Calculated properties

gas-phase fragmentation of C2H5Cl⁺ to Cl⁺ and neutral C2H5, parent molecule: chloroethane
functional: ωB97M-V//ωB97X-D3(BJ)
remark: not checked against measurements
dissociation energy (T = 0 K): 5.78 eV

gas-phase dissociation Co(OMe)⁺ → Co + OCH3⁺ (rearranged)
functional: ωB97M-V//ωB97X-D3(BJ)
remark: not checked against measurements
dissociation energy (T = 0 K): 2.59 eV